First-principles data

| crystal | space group | system | functional | remark | result |
|---|---|---|---|---|---|
| NH3* + O* -> NH2* + OH* on W (110) | - | - | r²SCAN+rVV10//rev-vdW-DF2 | not checked against measurements | ΔE_rxn (species adsorbed separately) 0.40 eV |
| Cu2O | Pn-3m | Ti on Cu's site | G0W0 from r²SCAN + r²SCAN relaxation energies | spin-orbit coupling matters here, and is left out; less sure for a partly filled d or f shell; a doubtful quasiparticle; not converged with the cell's size; not checked against measurements | charge-state transition level (2+/+) referenced to the VBM 0.53 eV |
| 4H-silicon carbide | - | Zr_C center, 4H, C k site, +2 charge state, off-center Zr | r²SCAN | - | shortest Zr–Si distance among the neighbors of Zr and of its initial site 2.34 Å; Zr–Si stretching force constant for the nearest Si among the neighbors of Zr and of its initial site 17.5 eV/Å²; shortest Zr–C distance among the neighbors of Zr and of its initial site 2.36 Å; Zr–C stretching force constant for the nearest C among the neighbors of Zr and of its initial site 6.9 eV/Å²; zirconium–silicon separation (2nd closest Si atom neighbouring Zr or its initial position) 2.37 Å; k_stretch(Zr–Si) for the 2nd nearest Si neighbouring Zr or its starting site 13.0 eV/Å² |
| H_i in a-In-Ga-Zn-O (In:Ga:Zn = 2:2:1) | - | 168-atom model no. 3 | HSE06 (relaxed in HSE06) | a learned potential made the glass; the activation energy is too high, to judge by measurements | effective long-range hopping barrier with the deepest site as energy zero, charge +1 1.32 eV |
| zincblende gallium arsenide | F-43m | V_As center, spin state with total moment 1 μB for defect charge 0 and 0 μB for defect charge -1 | r²SCAN + one-dimensional multiphonon theory with HSE06 coupling | one charge is never the lowest (negative U); one vibration describes it poorly; from an extrapolated curve; other routes probably dominate; near or past the s-wave limit, so it only shows fast capture; such values missed their lab check badly, and real capture can be far faster | direct nonradiative multiphonon hole capture cross section at T = 300 K, initial charge state -1 1.2e-13 cm² |
| polar orthorhombic (Pca21) ZrO2 with Mg on 3.12% of the cation sites and compensating vacancies on 1.56% of the O sites | - | (001) film at 0% biaxial strain, one quasi-random Zr31MgO63 cell | r²SCAN+rVV10 | not checked against measurements | ⟨ε^S⟩, static relative permittivity 24.9; out-of-plane static dielectric constant at fixed strain 27.4; one third of the trace of the optical dielectric tensor 4.98; static dielectric tensor component ε_11 at fixed strain, with 1 along the long axis a 21.1; κ along b (static, fixed strain) 26.2; clamped static relative permittivity along the polar axis c 27.4 |
| stack of monoclinic HfO2(010) between TiN(001) electrodes | - | heterointerface 1 | LAK | one small model of the interface; the same calculation in HSE06 failed its lab check on electron barriers | p-type Schottky barrier height (Fermi level to oxide VBM) 3.98 eV |
| bulk diffusion of Ge in fcc Al | - | - | RPBE | the same calculation in r2SCAN missed its lab check | migration barrier of the Ge_Al–V_Al complex 0.61 eV |